Simulation summary

- trimethyl(pyrrolidino)silane adsorbed on TiN(111), with a full layer of O in the places of the next N, coverage 1.08 per nm², intact: rev-vdW-DF2 (remark: an idealized termination; a bond of the surface opens) shortest bond from adsorbate N to surface Ti 2.10 Å
- N2O adsorbed at the bare (101) facet of anatase-phase TiO2, coverage 0.86 per nm², intact: r2SCAN+rVV10 shortest bond from adsorbate N to surface Ti 2.50 Å, largest change in N-O bond length on adsorption -0.011 Å, largest change in N-N bond length on adsorption 0.000 Å